Simulation summary

Substitutional Cr on the Mn site (Cr_Mn) (site 1 of 2) in Mn2Fe3 (P4/mmm, #123) (with 12.5% chromium) was studied in DFT (r2SCAN) (remark: doubtful: the cells may be in different spin or electronic states, so their differences needn't come from the stated change), where its lattice constant a equals 2.572 Å, its cell parameter along the c axis equals 19.20 Å, its average nearest-neighbor distance at the 12-coordinate dopant site equals 2.664 Å and its per-atom volume change ΔV/V0 equals 1.704 %.
Within DFT (r2SCAN), Ge substituting for In in Hf3Fe2In3 (P31m) (1 in 9) is found to have a lattice constant a of 7.209 Å, a cell parameter along the c axis of 3.232 Å, an average nearest-neighbor distance at the 12-coordinate dopant site of 2.988 Å and a per-atom volume change ΔV/V0 of -1.294 %.
Within DFT (r2SCAN), CdHgZn6Te8 (Cm, #8) is found to have a lattice constant a of 30.01 Å, a lattice parameter b of 4.386 Å, a cell parameter along the c axis of 7.586 Å, a density ρ of 5.932 g/cm³, an average nearest-neighbor distance of 2.671 Å and a β angle of the conventional unit cell of 104.6 °.
Within r2SCAN+rVV10, ZrWMo2S8 (P3m1, #156) is found to have a lattice constant a of 3.265 Å and a cell parameter along the c axis of 24.80 Å.
In the lab, PtS2 (P-3m1) shows a = 3.537 Å (CdI2 type) and a density of 7.66 g/cm³ (298 K). 1T-PtS2 was studied in r2SCAN+D3(BJ), where its lattice constant a equals 3.552 Å, its cell parameter along the c axis equals 5.088 Å, its density ρ equals 7.743 g/cm³, its average nearest-neighbor distance equals 2.387 Å and its mean nearest-neighbour (NN) distance of platinum for a coordination number of 6 equals 2.387 Å.
Substitutional Al on the Fe site (Al_Fe) (site 5 of 8) in Fe8CoNi (P3m1, #156) (with 4.17% aluminum) was studied in DFT-PBEsol (remark: doubtful), where its lattice constant a equals 2.443 Å, its cell parameter along the c axis equals 19.56 Å, its average nearest-neighbor distance at the 12-coordinate dopant site equals 2.459 Å and its per-atom volume change ΔV/V0 equals 1.575 %.
As substituting for O in a sheet of OsTlOCl4 (1 in 4) was studied in DFT (r2SCAN), where its lattice constant a equals 3.928 Å, its lattice parameter b equals 7.235 Å, its thickness excluding van der Waals radii equals 3.296 Å, its average nearest-neighbor distance at the 2-coordinate dopant site equals 2.241 Å and its ΔA_atom/A_atom equals 5.053 %.
Zn3Al2Te6 (R3, #146) was studied in DFT (r2SCAN), where its lattice constant a equals 7.428 Å, its cell parameter along the c axis equals 21.01 Å, its density ρ equals 5.040 g/cm³, its average nearest-neighbor distance equals 2.617 Å and its mean nearest-neighbour (NN) distance of zinc for a coordination number of 4 equals 2.658 Å.
Within DFT (r2SCAN), Ti3Nb2Al2 (R-3m, #166) is found to have a lattice constant a of 4.520 Å, a cell parameter along the c axis of 20.12 Å, a density ρ of 5.364 g/cm³, an average nearest-neighbor distance of 2.744 Å and a minimum distance between any two atoms of 2.708 Å.
Within DFT (r2SCAN), La3PdGe3 (Imm2, #44) is found to have a lattice constant a of 4.282 Å, a lattice parameter b of 4.414 Å and a cell parameter along the c axis of 18.95 Å.
Within DFT (r2SCAN), NbCrP (P31m, #157) is found to have a lattice constant a of 6.442 Å and a cell parameter along the c axis of 3.322 Å.
Within DFT (r2SCAN), Zn substituting for Fe in L10 FePt (P4/mmm) (6.25% Zn) is found to have a lattice constant a of 2.741 Å, a cell parameter along the c axis of 3.712 Å, an average nearest-neighbor distance at the 12-coordinate dopant site of 2.718 Å and a per-atom volume change ΔV/V0 of 0.218 %.
Within DFT (r2SCAN), Ba2Pt (R-3m, #166) is found to have a lattice constant a of 4.591 Å, a cell parameter along the c axis of 22.67 Å, a density ρ of 5.657 g/cm³, an average nearest-neighbor distance of 3.134 Å and a minimum distance between any two atoms of 3.134 Å.
Within DFT-PBEsol, Zn substituting for Hg in HgGeSe (P3m1) (1 in 9) is found to have a lattice constant a of 3.890 Å, a cell parameter along the c axis of 5.272 Å, an average nearest-neighbor distance at the 6-coordinate dopant site of 2.638 Å and a per-atom volume change ΔV/V0 of -0.686 %.
Within hybrid DFT (HSE06), Cs2Li3Br5 (Cm, #8) is found to have a lattice constant a of 15.78 Å, a lattice parameter b of 13.18 Å and a cell parameter along the c axis of 10.16 Å.
Substitutional Zr on the Bi site (Zr_Bi) (site 1 of 2) in Bi2InSb3Te9 (P3m1, #156) (1-in-6 replacement) was studied in r2SCAN+D3(BJ), where its lattice constant a equals 4.319 Å, its cell parameter along the c axis equals 30.64 Å, its average nearest-neighbor distance at the 6-coordinate dopant site equals 2.944 Å and its per-atom volume change ΔV/V0 equals -0.833 %.
A sheet of Ga4Te2SeS was studied in DFT (r2SCAN), where its lattice constant a equals 3.901 Å, its lattice parameter b equals 13.40 Å and its thickness excluding van der Waals radii equals 5.224 Å.
Ag substituting for Cu (site 1 of 2) in SrCu3 (R-3m) (8.33% Ag) was studied in DFT (r2SCAN), where its lattice constant a equals 4.230 Å, its cell parameter along the c axis equals 15.73 Å, its average nearest-neighbor distance at the 6-coordinate dopant site equals 2.550 Å and its per-atom volume change ΔV/V0 equals 2.498 %.
WO2F2 (Cmcm, #63) was studied in r2SCAN+rVV10, where its lattice constant a equals 5.438 Å, its lattice parameter b equals 5.473 Å, its cell parameter along the c axis equals 8.299 Å, its density ρ equals 6.827 g/cm³, its average nearest-neighbor distance equals 1.810 Å and its mean nearest-neighbour (NN) distance of tungsten for a coordination number of 6 equals 1.914 Å.
Within DFT (r2SCAN), La3Zn2 (I4/mmm, #139) is found to have a lattice constant a of 3.820 Å, a cell parameter along the c axis of 19.62 Å, a density ρ of 6.349 g/cm³, an average nearest-neighbor distance of 3.210 Å and a minimum distance between any two atoms of 3.196 Å.
Within DFT (r2SCAN), CaLa2Pd3 (P4/mmm, #123) is found to have a lattice constant a of 3.606 Å and a cell parameter along the c axis of 10.97 Å.
Hf5CoZn4 (P4/mmm, #123) was studied in DFT (r2SCAN), where its lattice constant a equals 3.237 Å, its cell parameter along the c axis equals 16.37 Å, its density ρ equals 11.74 g/cm³, its average nearest-neighbor distance equals 2.802 Å and its minimum distance between any two atoms equals 2.739 Å.
Within DFT (r2SCAN), substitutional Li on the Ni site (Li_Ni) in L12 MnNi3 (Pm-3m, #221) (1-in-24 replacement) is found to have a lattice constant a of 3.553 Å, an average nearest-neighbor distance at the 12-coordinate dopant site of 2.530 Å and a per-atom volume change ΔV/V0 of 0.430 %.
Within hybrid DFT (HSE06), substitutional Se on the Br site (Se_Br) in CaHSBr (P6_3mc, #186) (1-in-18 replacement) is found to have a lattice constant a of 4.364 Å, a cell parameter along the c axis of 13.04 Å, an average nearest-neighbor distance at the 6-coordinate dopant site of 3.234 Å and a per-atom volume change ΔV/V0 of -0.124 %.